KSnO₂ (potassium tin oxide) in P-1; r2SCAN (remark: the crystal is unstable); energy cost of O₂ loss 5.11 eV per molecule
Na₃VO₄ (sodium vanadium oxide) in Pmn2₁; r2SCAN; calculated density 2.60 g cm⁻³; decomposition energy ΔE_d (compound minus competing phases) -82 meV atom⁻¹; E_coh 4.75 eV per atom [expt.: Na3VO4 (cubic): density = 2.722 g/cm³]
orthorhombic GeS; AFQMC on cohesion (against r2SCAN+rVV10); AFQMC correction to the cohesive energy -0.07 eV per atom
CoF3 in C2/c; r2SCAN+U; calculated density 4.01 g cm⁻³; decomposition energy ΔE_d (compound minus competing phases) -130 meV atom⁻¹ [expt.: CoF3 (hexagonal, R-3c): density = 3.88 g/cm³]
Mn₂FeNbO₆ (manganese iron niobium oxide) in R3; r2SCAN+U; magnetization M 0.00 Bohr magnetons per atom
Sr₂FeAlO₆ (strontium iron aluminum oxide) in Fm-3m; r2SCAN+U; magnetization M 0.00 Bohr magnetons per atom
half-Heusler LiMgSb in F-43m; diffusion Monte Carlo on cohesion (with LDA's fixed nodes, against r2SCAN+rVV10); DMC correction to the cohesive energy -0.15 eV per atom
LuAuIn intermetallic in P-62m; r2SCAN; calculated density 12.37 g cm⁻³; decomposition energy ΔE_d (compound minus competing phases) -59 meV atom⁻¹; E_coh 4.18 eV per atom; DOS at E_F 0.30 per eV per atom
BaCuB2O5 in C2; r2SCAN+U (remark: the magnetic order is undecided); magnetization M 0.11 Bohr magnetons per atom
Ni2RhP in I-4; r2SCAN; bulk elastic modulus 210 GPa
Sc₂VO₅ (scandium vanadium oxide) in P1; HSE06 (remark: the magnetic order is undecided); maximum on-site magnetic moment 1.50 μB; μ_0M_s 0.13 T; FM stabilisation energy against the most favourable competing order 2 meV per magnetic atom
Li₄SrP₂ (lithium strontium phosphide) in R-3m, ion: Li, by: vacancy, directions: 1; a learned potential (on structures that it relaxed and DFT didn't); diffusion barrier of lithium vacancies along the easiest route, computed with a machine-learning force field (MLFF) 0.18 eV